{"formula": "Ra2Pt", "sg": "Fm-3m", "xc": "HSE06 hybrid DFT", "calculated band gap [eV]": 0.00}
{"formula": "Si-terminated 3C-SiC(111) surface fully covered with Cl, F and H in a 1:1:1 ratio (ε = +3%)", "xc": "LDA", "remark": "counted from the hydrogen-terminated face", "change in surface stress [N/m]": 0.0476}
{"formula": "K₂CuVSe₄", "sg": "Fddd", "case": "neutral vacant Se site, Se-rich conditions", "xc": "r2SCAN+rVV10", "E_f [eV]": 2.89}
{"formula": "Pt₃Cu₂Zn", "sg": "Immm", "xc": "r2SCAN meta-GGA", "magnetization M [μB/atom]": 0.00}
{"formula": "K3YV2O8", "sg": "P-3m1", "xc": "HSE06 hybrid DFT", "calculated smallest direct gap [eV]": 5.10}
{"formula": "Si(001) surface with 2 added N and 2 added H (configuration 008688)", "xc": "r2SCAN meta-GGA", "energy difference ΔE with respect to the starting configuration [eV]": -2.68}
{"formula": "La₂RuRhGe₂", "sg": "P4̄m2", "case": "(001) facet", "xc": "r2SCAN meta-GGA", "surface energy γ [J/m2]": 0.44}
{"formula": "TlAlSe₂", "sg": "I4/mcm", "xc": "HSE06+D3", "V/N [Å³/atom]": 24.7}